Computed values

crystal & symmetry & system & functional & result \\
\hline
tetragonal KCs$_{2}$F$_{3}$ & #139 & - & PBEsol & electron band mass 0.64 mₑ \\
monoclinic Cu$_{2}$Al$_{2}$SeS$_{3}$ & #5 & +2% uniaxial strain along [010], other dimensions held & HSE06 & theoretical band gap E$_{g}$ 2.77 eV \\
rhombohedral Sn$_{3}$Ge$_{2}$SiN$_{8}$ & #160 & at 1.5 GPa & MS2 & theoretical band gap E$_{g}$ 1.00 eV \\
CrGeF6 & R-3 & - & MACE-MPA-0 (machine-learned potential) & volume 15.0 A^3/atom \\
MgRuCuSi & F-43m & - & PBEsol & elastic-constant Debye temperature T$_{D}$ 340.7 K \\
TlCdFCl2 & P21/m & - & rVV10 & minimum optical phonon frequency ω$_{min}$ at the Γ point (imaginary modes negative) 33.44 cm-1 \\
orthorhombic KAgO$_{2}$ & #47 & - & LDA & volume 14.6 A^3/atom \\
TiNiP & P63/mmc & - & PBEsol & formation energy -1.00 eV per atom \\